Crystal, System, Method, Remark, Ionization potential (IP) on the positive-polarization side [eV], Ionisation energy at the polarisation's negative face [eV], Electron affinity E_vac − E_C on the side with positive bound polarization charge [eV], Electron affinity E_vac − E_C on the side with negative bound polarization charge [eV], Computed band gap (counting any surface states) [eV]
polar o-phase (Pca21) Hf0.5Zr0.5O2 (011) film with 6 layers of metal ions and vacuum on both sides, "1 × (F⁻ adsorbate on the positive side, substitutional F at an O site on the negative side) per 37 Å² cell, Hf and Zr occupying alternate planes, polar along c", HSE06 on r2SCAN+rVV10 geometries, not checked against measurements; the k-mesh can miss a band edge, 8.86, 6.83, 3.84, 1.81, 5.02